Calculated properties

β-O$_7$V$_2$Zn$_2$, at p = 12 GPa
functional: GGA-PBE
mean electron mass: 1.35 electron masses

Ca$_4$O$_6$Pd in No. 167
functional: GGA-PBE
mean electron mass: 1.73 electron masses

inverse spinel Ga$_2$MgO$_4$ in No. 74, +2.25% uniaxial deformation along [001]
functional: GGA-PBEsol
remark: doubtful: the differences between the cells may be largely numerical noise or rounding
mean electron mass: 0.25 electron masses

inverse spinel Mg$_2$O$_4$Sn in No. 74, +1.5% [010]/[001] shear strain
functional: PBE+D3
mean electron mass: 0.29 electron masses

Al$_2$GaN$_2$Sb in No. 4
functional: GGA-PBE
mean electron mass: 0.28 electron masses

BaSrTi2O6 in I4mm, +2.4% biaxial strain in the (001) plane, other dimensions held
functional: r2SCAN meta-GGA
mean electron mass: 0.69 electron masses

MoSSe in No. 186
functional: DFT-LDA
mean electron mass: 0.51 electron masses

Cl$_3$SbSr$_3$ in No. 221
functional: GGA-PBE
mean electron mass: 0.42 electron masses

O$_3$SiZn in No. 8, -1% (001) biaxial strain
functional: GGA-PBEsol
mean electron mass: 0.31 electron masses

Sc2Ge2Te5 in P-3m1
functional: DFT-LDA
mean electron mass: 0.49 electron masses

HfO$_2$ in No. 29, +1.6% uniaxial deformation along [010]
functional: SCAN
mean electron mass: 1.83 electron masses

layered lithium cobalt dioxide, under biaxial strain of -0.5% in the (11-20) plane
functional: GGA-PBEsol
remark: doubtful
mean electron mass: 1.53 electron masses

Zr2Se3S, sheet, +1.5% biaxial strain in its plane
functional: DFT-LDA
mean electron mass: 0.37 electron masses

cubic BaCl2 in Fm-3m, +0.5% uniaxial strain along [001]
functional: GLLB-SC
remark: doubtful
mean electron mass: 0.90 electron masses

CdZrO3 in R3c, +1.5% uniaxial strain along [1-100]
functional: GGA-PBEsol
mean electron mass: 0.41 electron masses

O$_5$TaV in No. 10, at p = 20 GPa
functional: r2SCAN+rVV10
remark: doubtful
mean electron mass: 0.69 electron masses